DFT results

Within r²SCAN+rVV10, RuCo5Ni4 (space group Pm) (remark: doubtful: it includes the strain energy of another functional's geometry) is found to have a formation energy of 0.02 eV per atom.
Within rSCAN, ullmannite-type IrBiSe (remark: doubtful: it includes the strain energy of another functional's geometry) is found to have a formation energy of -0.32 eV per atom.
Within AM05, tetragonal ZrNbSb (space group I4/mmm) (remark: doubtful: it includes the strain energy of another functional's geometry) is found to have a formation energy of -0.56 eV per atom.
Within PET-OMAD-S (machine-learned potential), tetragonal NbMo (space group P4/nmm) is found to have a formation energy of -0.08 eV per atom.
hexagonal LaCu₃ (space group P6₃/mmc) was studied in DFT (PBEsol), where its formation energy equals -0.06 eV per atom.
V3WRu2 (space group Cmmm) was studied in PET-OMat-S (machine-learned potential), where its formation energy equals -0.22 eV per atom.
Within PET-MAD-S 1.6+D3(BJ) (machine-learned potential), monoclinic ordered ZnSiP₀.₅Sb₀.₅As (space group C2) is found to have a formation energy of -0.21 eV per atom.
tetragonal In₅GeS₄ (space group I4/m) was studied in DFT (PBEsol), where its formation energy equals -0.40 eV per atom.
tetragonal NbPd (space group P4/mmm) was studied in HSE06 hybrid DFT (remark: doubtful: it includes the strain energy of another functional's geometry), where its formation energy equals -0.37 eV per atom.
tetragonal VNi₂Al (space group P4/mmm) was studied in PET-OMat-S (machine-learned potential), where its formation energy equals -0.39 eV per atom.
tetragonal FePt₄Pd₄ (space group I4/mmm) was studied in r2SCAN meta-GGA, where its formation energy equals -0.15 eV per atom.
Ni2Se3 (space group R-3) was studied in mBEEF (remark: doubtful: it includes the strain energy of another functional's geometry), where its formation energy equals -0.21 eV per atom.